## monoclinic zirconia in P2₁/c, no. 14, V_O–La_Zr pair, charge +2, spin 1/2, on the O site with 3 Zr at a mean 2.09 Å, about C1 symmetry, nucleus: O with 2 Zr at 1.98 to 2.19 Å and 1 La at 2.40 Å, 2.43 Å from the atom with the most spin
PBEsol on HSE06 geometries results
¹⁷O Fermi contact term: -21.6 MHz
anisotropic ¹⁷O hyperfine coupling constant b (A∥ = a + 2b): -34.1 MHz
e²qQ/h for ¹⁷O: -3.52 MHz
local spin population from Voronoi analysis: 0.225 electrons

## monoclinic hafnium oxide, W_Hf–Sn_Hf pair, charge 0, spin 1, about C1 symmetry, nucleus: O with 1 W at 2.02 Å and 2 Hf at 2.06 to 2.15 Å, 2.02 Å from the atom with the most spin
DD-PBE0 on HSE06 geometries results
¹⁷O Fermi contact term: -0.97 MHz
anisotropic ¹⁷O hyperfine coupling constant b (A∥ = a + 2b): -2.24 MHz
e²qQ/h for ¹⁷O: -2.33 MHz
local spin population from Voronoi analysis: 0.057 electrons

## alpha-Al2O3 in R-3c, Os on Al's site, charge +1, spin 1, about C1 symmetry, nucleus: O with 3 Al at 1.90 to 2.07 Å and 1 Os at 1.98 Å, 1.98 Å from the atom with the most spin
DD-PBE0 on HSE06 geometries results
remark: not fully relaxed
¹⁷O Fermi contact term: -2.90 MHz
anisotropic ¹⁷O hyperfine coupling constant b (A∥ = a + 2b): 3.72 MHz
local spin population from Voronoi analysis: 0.084 electrons

## B4 zinc oxide, V_O–Cu_Zn pair, charge 0, spin 1/2, about Cs symmetry, nucleus: O with 1 Cu at 1.95 Å and 3 Zn at 1.97 to 2.00 Å, 1.95 Å from the atom with the most spin, mean of 2 alike
r²SCAN on HSE06 geometries results
remark: this charge is never the stable one; in a test radical the isotropic part was over 25% off the all-electron value
¹⁷O Fermi contact term: -11.7 MHz
anisotropic ¹⁷O hyperfine coupling constant b (A∥ = a + 2b): -9.32 MHz